DFT results

| Formula | Symmetry | Case | Functional | WF [eV] |
|---|---|---|---|---|
| AuNi4Yb | F-43m | (1 1 0) surface plane, terminated by 2 Ni over YbNi2Au | r2SCAN | 4.09 |